Calculated properties

C₁₂H₉NO₃ (P1̄) by r²SCAN+rVV10 => E_f 0.03 eV/atom
La4Ru2Pd (Fdd2) by r²SCAN => ρλ product along the least favorable axis 50.0 ×10⁻¹⁶ Ω m²
ZnAmSbO (P4/nmm) by r²SCAN => L* 64, CIELAB a* -3, b* coordinate in CIELAB colour space -2, C*ab 3
Ca2GaAl (Cmcm) by r²SCAN => average volume per atom 24.6 Å³ per atom